DFT results

compound & symmetry & case & functional & mean nearest-neighbour distance [Å] & distance between the top and bottom atomic planes of the slab [Å] & minimum atomic pair distance r_min [Å] \\
\hline
Fe2NiP(110) surface & I-4, #82 & d_slab = 12.5 Å & r2SCAN & 2.229 & 10.82 & 2.138 \\